## Ta4Ru (I4/m)
PBEsol results
average volume per atom: 17 Å^3/atom

## Ti3N2O (C2/m)
LDA results
DOS near EF (about ±0.4 eV): 0.442 states/eV per atom